## CdS (P42/mnm), (001) surface, 10.4 Å film
Stillinger-Weber (force field) results
surface energy: 0.84 J/m2

## Sn6Ni4Ca (I-42m), (001) surface, 9.4 Å slab
r²SCAN results
surface energy: 0.50 J/m2